compound & space group & case & method & remark & result \\
\hline
cubic iron monoaluminide (FeAl) & Pm$\bar{3}$m, cubic & (100) face, 17.0 Å slab, cut between atomic planes 1.42 Å apart, with Fe outermost on one side and Al on the other, reconstructed in a cell of 5.68 × 5.68 Å, on the side cut with Fe outermost, for the outermost Fe atom & r2SCAN & a lower, probably false magnetic state was set aside & net Bader charge -0.80 e; shortest Fe-Fe interatomic distance 2.248 Å \\
cubic zinc selenide (ZnSe) & F$\bar{4}$3m, cubic & (111) face, stepped cleavage, slab 19.6 Å thick, in-plane lattice vectors of 8.02 and 8.02 Å at 60° to each other, selenium atom 0.10 Å deeper than the top atom of one face & r2SCAN & may depend on the slab's thickness & net Bader charge -0.84 e; minimum Se-Zn distance 2.479 Å \\
cubic gallium arsenide (GaAs) & F$\bar{4}$3m, cubic & (111) face, stepped cleavage, slab 19.6 Å thick, in-plane lattice vectors of 8.02 and 8.02 Å at 60° to each other, arsenic atom 0.14 Å deeper than the top atom of one face & r2SCAN & may depend on the slab's thickness & net Bader charge -0.80 e; minimum As-Ga distance 2.494 Å \\
TaN & P-6m2 & (01-12) surface, WC-type structure, 16.3 Å slab, cut between atomic planes 0.42 Å apart, with N outermost on one side and Ta on the other, reconstructed in a cell of 2.94 × 11.69 Å, on the side cut with Ta outermost, for the Ta atom 2.41 Å below the outermost atom & r2SCAN & r2SCAN probably overstates the clean faces' magnetism & net Bader charge 1.66 e; minimum Ta-N distance 2.174 Å; local magnetic moment 0.01 Bohr magnetons \\
cubic boron nitride (BN) & F$\bar{4}$3m, cubic & (111) face, stepped cleavage, slab 18.8 Å thick, in-plane lattice vectors of 5.11 and 5.11 Å at 60° to each other, boron atom 0.08 Å deeper than the top atom of one face & r2SCAN & may depend on the slab's thickness; the slab has begun to turn into another phase & net Bader charge 2.27 e; minimum B-N distance 1.453 Å \\
(111)-oriented cubic CuBe surface & Pm$\bar{3}$m, cubic & slab thickness 15.4 Å, stepped cleavage surface, lateral cell dimensions 3.78 × 6.54 Å, Be at depth 0.61 Å from the uppermost atom & r2SCAN & - & net Bader charge 1.38 e; minimum Be-Cu distance 2.259 Å \\
hexagonal molybdenum phosphide (MoP) & P$\bar{6}$m2, hexagonal & (0001) face, WC-type structure, 15.9 Å slab, cut between atomic planes 1.59 Å apart, with P outermost on one side and Mo on the other, reconstructed in a cell of 6.47 × 6.47 Å at 60°, on the side cut with P outermost, for the Mo atom 1.57 Å below the outermost atom & r2SCAN & - & net Bader charge 0.78 e; minimum Mo-P distance 2.435 Å \\
Si & P63/mmc & (0001) surface, hexagonal-diamond structure, 19.0 Å slab, cut between atomic planes 2.37 Å apart, reconstructed in a cell of 3.83 × 6.63 Å, for the Si atom 1.35 Å below the outermost atom & r2SCAN & may depend on the slab's thickness & net Bader charge 0.12 e; shortest Si-Si interatomic distance 2.367 Å \\